Computed values

C$_2$Cl$_4$N$_3$P (#63), under uniaxial strain of -3% in the [001] direction
functional: mTASK
remark: doubtful
CBM effective mass: 6.49 m0